Within PET-OMat-S (machine-learned potential), LaWN2 (space group P4/mmm) (remark: without LO-TO splitting) is found to have a highest zone-center phonon frequency of 583 cm⁻¹.

Within PBEsol, BaCrNiAs2 (space group I-4m2) (biaxial ε∥ = +3.6%, (100) plane) (remark: without LO-TO splitting) is found to have a highest zone-center phonon frequency of 291 cm⁻¹.

Within r2SCAN, ordered NaSn0.5Ge0.5Te2 (space group Fmm2) (remark: without LO-TO splitting) is found to have a highest zone-center phonon frequency of 223 cm⁻¹.

MgLa2Y (space group P4mm) was studied in SOGGA (remark: without LO-TO splitting), where its highest zone-center phonon frequency equals 209 cm⁻¹.